First-principles data

When a neutral Pt monovacancy (V_Pt) in PtCuAl2 [#225] (32-atom cell) is calculated with TM, the density of states within about 0.4 eV of the Fermi level is 0.234 states/eV per atom.
We ran MS-B86bl on L12 YbAl3 (3 1 1) (7.6 Å film) (remark: doubtful: it includes the strain energy of another functional's geometry) and found that its surface energy is 0.94 J/m².